First-principles data

With PBE0-D3(BJ)//ωB97X-D3(BJ), we obtain for the gas-phase dissociative ionization e⁻ + ZrCl4(OMe2) → ZrCl3(OMe2)⁺ + Cl + 2 e⁻ (remark: not checked against measurements) an Eth (thermochemical, 0 K) of 10.61 eV.
Calculations on the gas-phase dissociative electron attachment e⁻ + SiF3(Me-amd) → SiF2(Me-amd) + F⁻ (Me-amd: N,N'-dimethylacetamidinato) with PBE0-D3(BJ)//ωB97X-D3(BJ) (remark: not checked against measurements) yield an Eth (thermochemical, 0 K) of 3.44 eV.
With CCSD(T)//ωB97X-D3(BJ), we obtain for the gas-phase dissociative electron attachment e⁻ + SiMe2(NH2)2 → SiMe(NH2)2⁻ + CH3 (remark: not checked against measurements) an Eth (thermochemical, 0 K) of 3.15 eV.
With B2GP-PLYP-D3(BJ)//ωB97X-D3(BJ), we obtain for the gas-phase DEA channel Ga(CF3)2 + e⁻ → Ga(CF3) + CF3⁻ (remark: not checked against measurements) an Eth (thermochemical, 0 K) of -0.57 eV.
Calculations on the gas-phase reaction e + SnF3Cl → SnF2Cl + F⁺ + 2e with PBE0-D3(BJ)//ωB97X-D3(BJ) (remark: not checked against measurements) yield an Eth (thermochemical, 0 K) of 21.83 eV.
With ωB97M-V//ωB97X-D3(BJ), we obtain for the gas-phase dissociative ionization e⁻ + Co(SiCl3)(CO)3 → Co(SiCl3)(CO)2 + CO⁺ + 2 e⁻ (remark: not checked against measurements; the double hybrid and the other functionals disagree; a ground state's spin is unsure) an Eth (thermochemical, 0 K) of 15.26 eV.
With ωB97M-V//ωB97X-D3(BJ), we obtain for dissociative ionization of gas-phase OAc by electron impact to give CH3CO⁺ + O + 2e⁻ (parent molecule: the neutral radical of the acetato ligand) (remark: not checked against measurements) an Eth (thermochemical, 0 K) of 11.28 eV.
With ωB97M-V//ωB97X-D3(BJ), we obtain for the gas-phase dissociative electron attachment e⁻ + chd → C6H7⁻ (SMILES [CH]1C=CC=CC1) + H (parent molecule: 1,3-cyclohexadiene) (remark: not checked against measurements) an Eth (thermochemical, 0 K) of 2.68 eV.
Calculations on the gas-phase dissociative electron attachment e⁻ + TeMeCl → TeMe + Cl⁻ with r2SCAN-D4//ωB97X-D3(BJ) (remark: not checked against measurements) yield an Eth (thermochemical, 0 K) of -0.94 eV.
With ωB97M-V//ωB97X-D3(BJ), we obtain for the gas-phase dissociative ionization e⁻ + RuMe(CO)2 → Ru(CO)2 + CH3⁺ + 2 e⁻ (remark: not checked against measurements) an Eth (thermochemical, 0 K) of 12.04 eV.
Calculations on the gas-phase dissociative electron attachment e⁻ + GeH2(PMe3) → GeH(PMe3)⁻ + H with CCSD(T)//ωB97X-D3(BJ) (remark: not checked against measurements) yield an Eth (thermochemical, 0 K) of 2.50 eV.
With PBE0-D3(BJ)//ωB97X-D3(BJ), we obtain for the reaction AlH3(OH2)(g) + e⁻ → AlH2(OH2)⁺(g) + H⁻(g) + e⁻ (remark: not checked against measurements) an Eth (thermochemical, 0 K) of 8.64 eV.
With B2GP-PLYP-D3(BJ)//ωB97X-D3(BJ), we obtain for electron-impact dissociative attachment of NiOCl gas forming NiCl and O⁻ (remark: not checked against measurements; spin-contaminated; an electronic state is unsure) an Eth (thermochemical, 0 K) of 2.24 eV.
With PBE0-D3(BJ)//ωB97X-D3(BJ), we obtain for the gas-phase ion-pair formation e⁻ + InMe(NMe3) → InMe⁻ + NMe3⁺ + e⁻ (remark: not checked against measurements) an Eth (thermochemical, 0 K) of 7.81 eV.
Calculations on electron-impact ion-pair formation from gas-phase Hf(OH) giving Hf⁺ + OH⁻ with PBE0-D3(BJ)//ωB97X-D3(BJ) (remark: not checked against measurements; an atom's spin-orbit lowering may be too small) yield an Eth (thermochemical, 0 K) of 10.55 eV.
Calculations on the gas-phase dissociative ionization e⁻ + Al(NMe2)3 → Al(NMe2)2 + NMe2⁺ + 2 e⁻ with B2GP-PLYP-D3(BJ)//ωB97X-D3(BJ) (remark: not checked against measurements; a ground state's spin is unsure; the ion is taken intact, though it has a lower isomer) yield an Eth (thermochemical, 0 K) of 12.78 eV.
With ωB97M-V//ωB97X-D3(BJ), we obtain for the gas-phase reaction e + OsO2F → OsO2 + F⁺ + 2e (remark: not checked against measurements) an Eth (thermochemical, 0 K) of 22.44 eV.
With r2SCAN-D4//ωB97X-D3(BJ), we obtain for dissociative ionization of gas-phase CoHF by electron impact to give CoH⁺ + F + 2e⁻ (remark: not checked against measurements) an Eth (thermochemical, 0 K) of 13.12 eV.
With B2GP-PLYP-D3(BJ)//ωB97X-D3(BJ), we obtain for the gas-phase dissociative ionization e⁻ + GaMe2(dmae) → GaMe(dmae)⁺ + CH3 + 2 e⁻ (dmae: 2-dimethylaminoethoxo) (remark: not checked against measurements) an Eth (thermochemical, 0 K) of 8.31 eV.
With B2GP-PLYP-D3(BJ)//ωB97X-D3(BJ), we obtain for the gas-phase dissociative ionization e⁻ + Si(NMe2)(OH) → Si(NMe2)⁺ + OH + 2 e⁻ (remark: not checked against measurements) an Eth (thermochemical, 0 K) of 11.44 eV.
Calculations on F atom elimination from FeOF upon gas-phase electron capture to leave the FeO⁻ anion with ωB97M-V//ωB97X-D3(BJ) (remark: not checked against measurements; unsure, as CCSD(T) disagrees; a ground state's spin is unsure; spin-contaminated) yield an Eth (thermochemical, 0 K) of 3.33 eV.
Calculations on the gas-phase dissociative electron attachment e⁻ + GeHMe → GeMe + H⁻ with B2GP-PLYP-D3(BJ)//ωB97X-D3(BJ) (remark: not checked against measurements) yield an Eth (thermochemical, 0 K) of 2.31 eV.
With ωB97M-V//ωB97X-D3(BJ), we obtain for the gas-phase dissociative electron attachment e⁻ + CuCl(SMe2) → Cu(SMe2) + Cl⁻ (remark: not checked against measurements) an Eth (thermochemical, 0 K) of 1.41 eV.
Calculations on the gas-phase dissociative ionization e⁻ + IrCl(PF3)2 → IrCl(PF3)⁺ + PF3 + 2 e⁻ with B2GP-PLYP-D3(BJ)//ωB97X-D3(BJ) (remark: not checked against measurements) yield an Eth (thermochemical, 0 K) of 11.70 eV.
With ωB97M-V//ωB97X-D3(BJ), we obtain for the gas-phase dissociative ionization e⁻ + Cu(acac)(PF3) → Cu(acac)⁺ + PF3 + 2 e⁻ (acac: acetylacetonato) (remark: not checked against measurements; the double hybrid and the other functionals disagree) an Eth (thermochemical, 0 K) of 9.06 eV.
With ωB97M-V//ωB97X-D3(BJ), we obtain for electron-impact dissociative attachment of GeH3Br gas forming GeH2Br and H⁻ (remark: not checked against measurements) an Eth (thermochemical, 0 K) of 2.69 eV.
With ωB97M-V//ωB97X-D3(BJ), we obtain for the gas-phase dissociative ionization e⁻ + Si(nPr)(OMe)2 → Si(OMe)2 + nPr⁺ (rearranged) + 2 e⁻ (remark: not checked against measurements) an Eth (thermochemical, 0 K) of 8.49 eV.
Calculations on the gas-phase dissociative electron attachment e⁻ + HfCpMe2 → HfMe2 + Cp⁻ with B2GP-PLYP-D3(BJ)//ωB97X-D3(BJ) (remark: not checked against measurements; the spin-orbit correction may lower a closed shell slightly too much) yield an Eth (thermochemical, 0 K) of 2.74 eV.
With CCSD(T)//ωB97X-D3(BJ), we obtain for the gas-phase dissociative electron attachment e⁻ + GeH(NMe2) → GeH + NMe2⁻ (remark: not checked against measurements) an Eth (thermochemical, 0 K) of 2.90 eV.
Calculations on the gas-phase dissociative ionization e⁻ + ScCl2(NEtMe) → ScCl2⁺ + NEtMe + 2 e⁻ with PBE0-D3(BJ)//ωB97X-D3(BJ) (remark: not checked against measurements) yield an Eth (thermochemical, 0 K) of 10.86 eV.
Calculations on Cl atom elimination from GeF3Cl upon gas-phase electron capture to leave the GeF3⁻ anion with r2SCAN-D4//ωB97X-D3(BJ) (remark: not checked against measurements) yield an Eth (thermochemical, 0 K) of 0.31 eV.
With CCSD(T)//ωB97X-D3(BJ), we obtain for dissociative ionization of gas-phase WFCl by electron impact to give WF⁺ + Cl + 2e⁻ (remark: not checked against measurements; a ground state's spin is unsure) an Eth (thermochemical, 0 K) of 12.82 eV.